trigonal Pd2In3 (space group P-3m1, trigonal), vanadium replacing In (6-fold site), 1 in every 18 substituted | PBEsol | electronic DOS in a window of about ±0.4 eV centered on the Fermi energy 0.401 states/eV per atom | spin polarization around the Fermi energy 27.78 % | total spin moment per cell 2.633 Bohr magnetons | highest spin moment of any atom 2.268 Bohr magnetons
tetragonal Ag2Cu3 (space group P4/nmm, tetragonal) | r²SCAN+rVV10 | electronic DOS in a window of about ±0.4 eV centered on the Fermi energy 0.283 states/eV per atom
orthorhombic Rh4Sn5 (space group Fmmm, orthorhombic), neutral Rh vacancy (site 3 of 3), 36-atom host supercell | r2SCAN | electronic DOS in a window of about ±0.4 eV centered on the Fermi energy 0.407 states/eV per atom
Sr4PdZn3 (space group Pmm2) | rMS-RPBEl | electronic DOS in a window of about ±0.4 eV centered on the Fermi energy 0.682 states/eV per atom
cubic NiPdCuSn (space group F-43m, cubic) | PBEsol | electronic DOS in a window of about ±0.4 eV centered on the Fermi energy 0.513 states/eV per atom | excess enthalpy over a mechanical mixture of Fm-3m Ni2CuSn and Fm-3m Pd2CuSn 39.03 meV/atom
hexagonal BaCuSn (space group P6_3/mmc, hexagonal), Ni replacing Cu, 1 in every 8 substituted | r2SCAN | electronic DOS in a window of about ±0.4 eV centered on the Fermi energy 0.714 states/eV per atom
Nb2RuAl3 (space group P63/mmc) | r²SCAN+SOC | electronic DOS in a window of about ±0.4 eV centered on the Fermi energy 0.621 states/eV per atom
Mn2CoNi (space group C2/m) | HSE06 | electronic DOS in a window of about ±0.4 eV centered on the Fermi energy 0.581 states/eV per atom